Simulation summary

WC run on monoclinic RbZn2Br5 (C2, no. 5) finished: mh* (harmonic average over directions) = 2.463 m_e
SCAN run on wolframite-type MgWO4, -1.5% strain along the [010] axis, no transverse cell relaxation (remark: doubtful) finished: mh* (harmonic average over directions) = 3.847 m_e
DFT-PBEsol run on triclinic Ag4SiGeS6 (P1, no. 1), -1% axial strain in the [100] direction finished: mh* (harmonic average over directions) = 0.512 m_e, strain energy = 0.372 meV per atom, longitudinal stress in uniaxial tension (+) or compression (−) = -0.533 GPa
optB88-vdW run on tetragonal BiOBr (P4/nmm) finished: mh* (harmonic average over directions) = 1.242 m_e
DFT (LDA) run on Ba2CdZnO2S2 (P3m1) (remark: doubtful) finished: mh* (harmonic average over directions) = 3.106 m_e
DFT-r2SCAN run on 21R-SiC (R3m) finished: mh* (harmonic average over directions) = 0.600 m_e; vs observed: SiC (6H, P63mc): hole mass = 1 m_e
DFT-r2SCAN run on monoclinic MgSiS3 (C2/c, no. 15) finished: mh* (harmonic average over directions) = 1.127 m_e
HISS run on trigonal Rb2PuCl6 (P-3m1, no. 164) finished: mh* (harmonic average over directions) = 3.449 m_e, maximum atom-resolved spin moment = 3.931 Bohr magnetons
v2-sregTM run on monoclinic XeC2O4F2 (C2/m, no. 12), pressure: 0.5 GPa (remark: doubtful) finished: mh* (harmonic average over directions) = 4.718 m_e
r2SCAN+D3(BJ) run on triclinic C6H12Se2 (P-1, no. 2) (remark: doubtful) finished: mh* (harmonic average over directions) = 4.171 m_e
DFT (LDA) run on Hf2SnS2Se4 (P3m1) (remark: doubtful: the gap is so narrow that the bands may be inverted) finished: mh* (harmonic average over directions) = 0.243 m_e
DFT-r2SCAN run on cubic MnZnGa4O8 (F-43m, no. 216), biaxial ε∥ = -2%, (111) plane (remark: doubtful) finished: mh* (harmonic average over directions) = 3.520 m_e
optB88-vdW run on rhombohedral MgIn2HfO6 (R-3, no. 148), -1.5% axial strain in the [1-100] direction (remark: doubtful) finished: mh* (harmonic average over directions) = 1.635 m_e
DFT-r2SCAN run on Ba2LaSbO6 (Fm-3m), on the lattice of Ba2DySbO6 (remark: doubtful) finished: mh* (harmonic average over directions) = 1.737 m_e
DFT-r2SCAN run on orthorhombic Sb3NbO7 (C222_1, no. 20) finished: mh* (harmonic average over directions) = 0.919 m_e
DFT-r2SCAN run on cubic LiBaSrO6At (F-43m, no. 216) finished: mh* (harmonic average over directions) = 1.318 m_e